DFT results

Ag$_4$Bi$_2$O$_5$ [Pnna] by G0W0 with spin-orbit coupling → theoretical band gap 2.70 eV
Ag24RuP7Te32 [Cm] by r²SCAN+rVV10 → theoretical band gap 0.16 eV
ThMo$_2$Si$_2$C [P4/mmm] by r2SCAN meta-GGA → theoretical band gap 0.00 eV
Al$_{15}$Ge$_{16}$VO$_{48}$ [P312] by HSE06 hybrid DFT → theoretical band gap 3.63 eV
Cr$_3$RhN [Pm$\bar{3}$m], spin-unpolarized by r2SCAN meta-GGA → theoretical band gap 0.00 eV
GaSiO$_3$ [I4$_1$/a] by HSE06 hybrid DFT → theoretical band gap 4.42 eV
CaIrZn3 [Cmcm] by r2SCAN meta-GGA → theoretical band gap 0.00 eV
potassium tetrasilicate [P$\bar{1}$] by HSE06 hybrid DFT → theoretical band gap 6.19 eV